orthorhombic Gd2TiO5; HSE06; computed min. direct gap 5.25 eV; computed energy gap including spin-orbit interaction 5.13 eV
Gd3Sc5O12 (Ia-3d); HSE06; computed min. direct gap 5.57 eV
AuI (P42/ncm); HSE06; computed min. direct gap 2.72 eV
LiBC (P63/mmc); HSE06+D3; computed min. direct gap 1.98 eV; mass density 2.28 g/cm^3; signed distance to the hull of all other phases (positive above) -99 meV atom⁻¹